1. aqueous cleavage of the Si-O bond of Si(OH)3-OAs(OH)2 (a cluster model of arsenic-doped oxide) by HF with HCl, microsolvated by 3 additional H2O, c(preassociated etchant) = 1 mol/L, associative path: PBE0-D3(BJ)/SMD//B3LYP-D4 (remark: this method missed its lab check; the change with temperature is unreliable) per-bond log10 TST rate (rate in s⁻¹) for 1 M preassociated etchant at T = 80 °C 4.6
2. a-SiO2 with free OH groups (restructured, HCl uptake of 5.5 molecules nm⁻²), in-plane supercell area: 1.45 nm2: r²SCAN+rVV10 (remark: a rebuilt layer, which a real surface needn't reach; one patch of a glass that a learned potential made) surface-modification-induced change in vacuum level relative to the electrostatic potential at the slab center 0.77 eV
3. hexagonal La2O3 [P-3m1], Co on La's site, net spin 5 μB at charge +1 and 4 μB at charge 0: DD-r²SCAN (remark: such values missed their lab check) PL band width W(0 K) for electron capture by the +1 state 0.51 eV
4. Si,Sn-codoped polar orthorhombic ZrO2 (Pca2₁) with 3.12% Si and 3.12% Sn on the cation sites, zero stress, one Zr30SiSnO64 special quasirandom structure (SQS): hybrid DFT (HSE06) direction-averaged clamped-strain static permittivity 25.9, κ along the long axis a (static, fixed strain) 20.0, constant-strain static dielectric constant, b-axis component 27.8, polar-axis (c) static dielectric constant, strain-clamped 29.9
5. clean Cu(100), ordered monolayer of the sulfonic acid C10H5F17O3S (R-SO3H → RSO3* + ½ H2, R = 1H,1H,2H,2H-perfluorodecyl), 3.16 molecules/nm², 1 per cell: rev-vdW-DF2 (remark: this kind of calculation missed its lab check; such changes were mostly too negative) work function difference (coated minus uncoated) -0.06 eV
6. the aqueous cleavage of the Si-C bond of Si(OH)3-CF3 (a cluster model of a low-k film, as made or after a plasma) by HF2⁻, 3 further explicit waters, etchant at 1 mol/L, associative path: ωB97M-V/SMD//B3LYP-D4 (remark: this method missed its lab check; the change with temperature is unreliable) Gibbs free energy barrier at 80 °C (largest rise from the reactants or any preceding minimum) 65.8 kJ/mol, base-10 logarithm of the per-bond Eyring rate in s⁻¹ at 80 °C and an etchant concentration of 1 mol L⁻¹ 3.1
7. aluminium nitride (AlN), S–O complex (S_N–O_N), charge +1, spin 1/2, about C1 symmetry, nucleus: S with 4 Al at 2.21 to 2.28 Å, part of the defect, 2.28 Å from the atom with the most spin: r²SCAN on HSE06 geometries (remark: this charge is never the stable one; the isotropic part lacks core polarization) isotropic ³³S hyperfine constant -1.02 MHz, b(³³S) [A∥ = a + 2b] 0.04 MHz
8. 4H-carborundum, vanadium substitutional on Si paired with a Cl substitutional on C, 4H polytype, charge 0, spin 1, on the quasi-cubic site of C and the quasi-cubic site of Si, about Cs symmetry, nucleus: Si with 4 C at 1.85 to 1.93 Å, 2.7 Å from the atom with the most spin: hybrid DFT (HSE06) (remark: the isotropic part lacks core polarization) ²⁹Si A-tensor principal component of least magnitude -15.6 MHz, ²⁹Si A-tensor principal component of second-largest magnitude -16.3 MHz, ²⁹Si A-tensor eigenvalue of greatest magnitude -18.1 MHz